Calculated properties

r²SCAN gives Sm2RuOs3 [P63/mmc] a mass per unit volume of 14.69 g/cm3, an energy relative to the most stable decomposition products of -19 meV/atom and a N(E_F) of 1.00 per eV per atom.

r²SCAN predicts that CoNi [Pmma, #51] has a mass per unit volume of 9.19 g/cm3, an energy relative to the most stable decomposition products of -9 meV/atom, a cohesive energy E_c of 4.71 eV atom⁻¹ and a N(E_F) of 0.55 per eV per atom.

optB86b-vdW predicts that Pb3Bi2Se6 [R-3m] has a mass per unit volume of 7.86 g/cm3 and an energy relative to the most stable decomposition products of 3 meV/atom.

r²SCAN+rVV10 predicts that Cd5SeTe4 [Imm2, #44] has a mass per unit volume of 5.75 g/cm3, an energy relative to the most stable decomposition products of 6 meV/atom and a cohesive energy E_c of 2.49 eV atom⁻¹.

r²SCAN predicts that BaIrIn4 [Pmma] has a mass per unit volume of 8.51 g/cm3, an energy relative to the most stable decomposition products of 2 meV/atom, a cohesive energy E_c of 3.61 eV atom⁻¹ and a N(E_F) of 0.29 per eV per atom.

r²SCAN predicts that Ba2NiWO6 (barium nickel tungstate) [Fm-3m, #225] has a mass per unit volume of 7.75 g/cm3, an energy relative to the most stable decomposition products of -30 meV/atom and a cohesive energy E_c of 6.00 eV atom⁻¹.

r²SCAN+rVV10 predicts that BiSeCl (bismuth selenochloride) [Pnma, #62] has a mass per unit volume of 6.74 g/cm3, an energy relative to the most stable decomposition products of -34 meV/atom and a cohesive energy E_c of 3.01 eV atom⁻¹.

r²SCAN predicts that AgAsO3 [P-1, #2] has a mass per unit volume of 5.26 g/cm3, an energy relative to the most stable decomposition products of 48 meV/atom and a cohesive energy E_c of 3.76 eV atom⁻¹.

r²SCAN predicts that chalcopyrite As2MgSn has a mass per unit volume of 4.40 g/cm3, an energy relative to the most stable decomposition products of -41 meV/atom and a cohesive energy E_c of 3.08 eV atom⁻¹.

r²SCAN predicts that AuZn [P63/mmc] has a mass per unit volume of 11.86 g/cm3, an energy relative to the most stable decomposition products of 60 meV/atom, a cohesive energy E_c of 2.62 eV atom⁻¹ and a N(E_F) of 0.24 per eV per atom.

PBEsol predicts that FeHf48Mg15N16 [Fmm2, #42] has a mass per unit volume of 11.08 g/cm3, an energy relative to the most stable decomposition products of 100 meV/atom and a N(E_F) of 0.55 per eV per atom.

r²SCAN gives Hf3Se4 [P6_3/m, #176] a mass per unit volume of 8.30 g/cm3, an energy relative to the most stable decomposition products of 43 meV/atom, a cohesive energy E_c of 5.55 eV atom⁻¹ and a N(E_F) of 0.20 per eV per atom.